AgAu(101) [No. 123], thickness t = 14.1 Å
functional: r2SCAN
remark: doubtful: it includes the strain energy of another functional's geometry
surface energy: 0.89 J/m²

Pd2Ni3 [No. 139]
functional: SevenNet-l3i5 (machine-learned potential)
remark: doubtful: it relaxed to a cell whose proportions differ from the given one's by over 8%
volume: 13.5 Å³ per atom

Ba3ZrHf2O9 [P4/mmm], neutral Ba vacancy (site 1 of 2), 30-atom cell
functional: B3LYP
remark: doubtful
net spin moment of the cell: 0.001 μB

SrCeO3(11-20) [No. 156], thickness t = 3.9 Å
functional: HSE06
ionization energy: 5.42 eV

ordered NiGe0.5Si0.5(100) [No. 4], thickness t = 9.2 Å
functional: r2SCAN
work function: 4.71 eV

Si6CGe5 [Cm], Sn substituting for Si (site 3 of 6), 1 in 18
functional: LDA
lattice constant a: 10.56 Å
lattice constant b: 3.770 Å
lattice constant c: 12.32 Å
mean distance from the doped site to its 4 nearest neighbours: 2.521 Å
change in volume per atom: 1.918 %

Co2Pd, (110) film, about 7 Å thick ({100} on the underlying cubic axes), with Ag for the outermost Pd
functional: rVV10
work function: 4.89 eV

wolframite-type ScTaO4(001), thickness t = 10.1 Å
functional: LDA
mean distance to the nearest neighbour: 1.919 Å
distance between the film's outermost nuclei: 9.253 Å
shortest distance between two atoms: 1.830 Å

In3NPAs [No. 8]
functional: PBE
shear modulus (Hill average): 31.75 GPa
Young's modulus (Hill average): 82.34 GPa
Poisson's ratio (Hill average): 0.297
Vickers hardness (empirical estimate): 4.795 GPa
longitudinal speed of sound in a polycrystal: 4.470 km/s
transverse speed of sound in a polycrystal: 2.403 km/s

ordered In0.875Ga0.125As [No. 25], Se-for-As substitution (site 5 of 6), site fraction 1/16
functional: r2SCAN
remark: doubtful
substitution energy: 0.13 eV

vacancy-ordered double perovskite Cs2WCl6(110), thickness t = 3.6 Å
functional: vdW-DF-C09
remark: doubtful: it includes the strain energy of another functional's geometry
surface energy: 0.30 J/m²

NbSnS2 [No. 194], P-for-S substitution, site fraction 1/16
functional: r2SCAN
substitution energy: 1.49 eV

Mo3B [No. 63], O-for-B substitution, site fraction 1/6
functional: PBE
lattice constant a: 3.110 Å
lattice constant b: 9.434 Å
lattice constant c: 7.300 Å
mean distance from the doped site to its 8 nearest neighbours: 2.501 Å
change in volume per atom: 0.939 %

LaYSc2O6(010) [No. 8], thickness t = 6.8 Å
functional: PBEsol
ionization energy: 4.42 eV

TaAsCl [No. 187], Se-for-Cl substitution, site fraction 1/8
functional: LDA
density of states within about 0.4 eV of the Fermi level: 0.465 states/eV per atom

CdSnSi2O6 [No. 15], neutral Si-on-Cd antisite, 40-atom supercell, referenced to the pure elements
functional: MACE-MPA-0 (machine-learned potential)
formation energy: 0.37 eV

GdFeO3-type SrRuO3(001), thickness t = 5.5 Å
functional: PBE+rVV10L
work function: 4.26 eV
measured: SrRuO3 (Pnma): work function 4.95 eV

O3-type NaCrS2, I-for-S substitution, site fraction 1/14
functional: r2SCAN
substitution energy: 1.95 eV

InGa2AlSb4 [No. 25], neutral Ga-on-Sb antisite (next to 2 Al and 2 Ga), 32-atom simulation cell, -1.6% equibiaxial strain parallel to (001), a {001} plane of the underlying tetragonal lattice
functional: PBEsol
mean outward shift of the defect site's first shell of neighbours: -0.166 Å
largest shift of a host atom: 0.192 Å

ThBi2 [P4/nmm], (100) surface, 4.5 Å film
functional: PBEsol
work function: 4.67 eV

Ga3AlP2As2 [Cm], (010) surface, 5.9 Å film
functional: RPBE
computed band gap: 0.36 eV

o-SiP
functional: LAK
hole mass (harmonic mean over directions): 0.876 m_e

CuAu-type NiPt(110), thickness t = 17.1 Å
functional: PET-OMat-S (machine-learned potential)
surface energy: 2.13 J/m²

ScInAl2O6 [No. 146], neutral In-on-Al antisite (site 2 of 2), 40-atom supercell, referenced to the pure elements
functional: LDA
remark: doubtful: it includes the strain energy of another functional's geometry
formation energy: 4.53 eV